{"formula": "FeMnSi2Y", "sg": "I-4m2", "xc": "mBEEF", "net spin moment [Bohr magnetons per atom]": 0.56}
{"formula": "Br6CoCs2Sc(10-10) surface", "sg": "P-3m1", "case": "13.1 Å thick film", "xc": "HSE", "net spin moment [Bohr magnetons per atom]": 0.20}
{"formula": "Mg2Sc3Ni2", "sg": "Cmmm", "case": "(110) surface, 7.2 Å film", "xc": "GGA-PBEsol", "net spin moment [Bohr magnetons per atom]": 0.06}
{"formula": "U3Pd2PtIn3", "sg": "P-6", "xc": "r2SCAN+SOC", "net spin moment [Bohr magnetons per atom]": 0.81}